Calculated properties

V2CrZn in P4/mmm was studied in r2SCAN meta-GGA, where its imaginary part of the interband dielectric function at 3 eV equals 26 and its imaginary part of the interband dielectric function at 5 eV equals 8.1.
C4H5ON2Br in No. 2 was studied in r2SCAN+rVV10 shifted to the HSE06 gap, where its n_∞ equals 1.74, its high-frequency dielectric constant equals 3.01, its 589 nm refractive index equals 1.77, its double refraction at long wavelengths equals 0.335, its optical anisotropy Δn (589 nm) equals 0.365 and its reciprocal dispersive power equals 34.
Within r2SCAN meta-GGA, Sr2Ca in C2/m is found to have a volume per atom of 52.0 Å^3/atom.
Within r2SCAN meta-GGA, Sc3Zn2Al3 in Cmcm is found to have an EFG V_zz (Zn) of 3.26 ×10²¹ V/m², a η of the EFG at Zn of 0.09, a magnitude of the Zn quadrupole coupling constant of 9.61 MHz and a position of the highest-frequency peak in the zinc NQR spectrum of 2.88 MHz.
Within r2SCAN+rVV10, Ca2Se4Si in No. 62 is found to have an electron band mass of 0.92 m0.
CuFrPuS3 in No. 63 was studied in r2SCAN+rVV10, where its a-axis electron effective mass equals 4.0 m0 and its electron effective mass along the c axis equals 7.1 m0.
Fr2Mn3S4 in No. 72 was studied in r2SCAN meta-GGA, where its asymptotic Curie temperature equals -1550 K.
Within r2SCAN+rVV10 shifted to the HSE06 gap, C10H22N4S2 in No. 14 is found to have a direct absorption edge (α = 1 μm⁻¹) of 5.44 eV, a theoretical energy difference ΔE (absorption onset minus band gap) of 0.12 eV, a direct absorption edge (α = 10 μm⁻¹) of 5.77 eV, a coefficient of direct absorption for 589 nm light of 0.00 per μm and an ideal solar cell efficiency η (thickness L = 0.5 μm, direct absorption) of 0.0 %.